Computed values

* Fe15 Mn1 (Pm3̄m): vdW-DF2 calculated band gap 0.0 eV
* Au1 Fe1 Pd4 (Pmmm), udud magnetic order: r2SCAN magnetization M 0.0 μB per atom
* Ni1 O6 Sc1 Ti2 (R3): PBEsol calculated band gap 0.0 eV
* Mo2 S1 Se3 (Pmm2): rev-vdW-DF2 total-energy difference E − E(ordered P21/m) 0.577 meV atom⁻¹
* Bi1 Rb1 Sn1 (P6₃mc): PBEsol isotropic shear modulus μ (Hill approximation) 11.64 GPa, Young's modulus (Voigt–Reuss–Hill average) 29.52 GPa, elastic tensor component C11 39.11 GPa, elastic tensor component C12 16.98 GPa, elastic tensor component C13 12.77 GPa, elastic tensor component C33 29.84 GPa
* Dy2 Pd3 Si4 Zn1 (P4̄m2): MACE-MPA-0 (machine-learned potential) bulk modulus 122 GPa
* Fr3KBr4 (Cmmm), +1.5% uniaxial strain along [010]: PBEsol calculated band gap 3.7 eV
* Mn5 Ru1 (P6̄2m): MS-B86bl DOS within ~0.2 eV of EF 1.208 states/eV per atom
* Ge2 Hf2 Mo1 (P4/mbm): r2SCAN crystal density 11.44 g/cm³, average nearest-neighbor distance 2.603 angstrom, a 6.774 angstrom, c 3.783 angstrom, mean Mo-site bond distance (CN = 4) 2.650 angstrom
* cubic perovskite thallium manganese fluoride, uniaxial strain ∥ [001]: -2%: mBJ magnetization M 0.0 μB per atom
* GaSb (Cmcm): rev-vdW-DF2 volume 25 Å^3/atom
* PtAu5 (P-62m): LDA DOS within ~0.2 eV of EF 0.340 states/eV per atom
* Mg8SeTe7 (Pmm2): HSE06 calculated smallest valence-to-conduction band gap at the same k-point 3.004 eV
* N1 Sc4 Si2 (I4/mmm): HSE06 DOS within ~0.2 eV of EF 0.628 states/eV per atom
* Ba2 O6 Sn1 Ta1 (P4/mmm): PBEsol bulk modulus 131 GPa
* Al1 H6 Lu1 (R3̄m), at a pressure of 4 GPa: r2SCAN+D4 (remark: doubtful) harmonic average of the effective mass of holes over crystal directions 0.454 m₀